Computed values

PBEsol gives neutral Ru on the La site (RuLa) (site 3 of 3) in La5Ru2Sn (Fmmm) (32-site supercell) a density of electronic states g(E) within roughly 0.4 eV on either side of the Fermi level of 0.863 states/eV per atom.

r2SCAN+D3(BJ) gives Y4Pd3Cu (Pmm2) a density of electronic states g(E) within roughly 0.4 eV on either side of the Fermi level of 0.636 states/eV per atom.